Calculated properties

compound	case	method	remark	stable charge state at the VBM of amorphous ZrO$_2$ [e]	stable charge state at the CBM of amorphous ZrO$_2$ [e]
a-ZrO$_2$/a-SiO$_2$ interface with a nearby oxygen vacancy	site in the amorphous ZrO$_2$ film, 2.0 Å off interface 2, CN = 3 (Zr)	r2SCAN	one site in one model; shallow levels aren't counted; a lower structure may be missing	2	0.00